CsSc3Cu2Te6 (#12), neutral scandium antisite on the tellurium site (next to 3 Cu and 2 Sc), 36-atom cell by r²SCAN+rVV10 (remark: doubtful: the moment doesn't fit the electron count, so bands are partly filled on this k-mesh) => theoretical gap between the highest occupied and lowest unoccupied levels 0.000 eV
InCdBr3 (#62), sulfur substitutional on bromine (2-fold site), 1 in 24 by LDA => theoretical gap between the highest occupied and lowest unoccupied levels 0.231 eV
beta′-MoO3 (P21/c), Cu substituting for Mo (site 2 of 2), 1 in 8 by WC => theoretical gap between the highest occupied and lowest unoccupied levels 0.109 eV
Rb2CdPb (#63) by PBEsol => theoretical gap between the highest occupied and lowest unoccupied levels 0.099 eV
HfSnS2Se2 (#164), bismuth substitutional on tin, 1 in 4 by LDA => theoretical gap between the highest occupied and lowest unoccupied levels 0.000 eV
SnGe6Si (#82), carbon substitutional on germanium (site 3 of 3), 1 in 24 by PBEsol => theoretical gap between the highest occupied and lowest unoccupied levels 0.000 eV
ZrPdSi (#62), zinc substitutional on palladium, 1 in 8 by WC => theoretical gap between the highest occupied and lowest unoccupied levels 0.000 eV
WMoS4 (#8), bismuth substitutional on molybdenum (site 1 of 2), 1 in 6 by PBEsol => theoretical gap between the highest occupied and lowest unoccupied levels 0.000 eV
B7P2As3Sb2 (#160), silicon substitutional on boron (next to 1 As and 3 P), 1 in 28 by PBEsol => theoretical gap between the highest occupied and lowest unoccupied levels 0.000 eV
baddeleyite titanium dioxide, yttrium substitutional on titanium, 25% Y by HSE06 => theoretical gap between the highest occupied and lowest unoccupied levels 2.433 eV, total spin moment ms of the cell 1 μB, highest spin magnetic moment among all atomic sites 0.573 μB
cadmium titanate (CdTiO3) (#26), neutral oxygen monovacancy (site 3 of 4), 40-atom cell by DSH => theoretical gap between the highest occupied and lowest unoccupied levels 2.088 eV
Ruddlesden–Popper Sr3Ti2O7 (I4/mmm), Cd substituting for Ti, 1 in 8 by DD-r²SCANH => theoretical gap between the highest occupied and lowest unoccupied levels 0.000 eV
InGa4AlSb6 (Cm), neutral Ga-on-Sb antisite (site 3 of 4), 36-atom cell by PBEsol => theoretical gap between the highest occupied and lowest unoccupied levels 0.000 eV
wurtzite indium antimonide, iridium substitutional on indium, 25% Ir by r²SCAN+rVV10 => theoretical gap between the highest occupied and lowest unoccupied levels 0.000 eV
RuAl2 (Fddd), P substituting for Ru, 1 in 8 by TASK => theoretical gap between the highest occupied and lowest unoccupied levels 0.000 eV
hexagonal InGaO3 (P63/mmc), Ni substituting for In, 1 in 6 by PBEsol (remark: doubtful: the cell's symmetry or starting geometry may have kept it from a lower structure) => theoretical gap between the highest occupied and lowest unoccupied levels 0.000 eV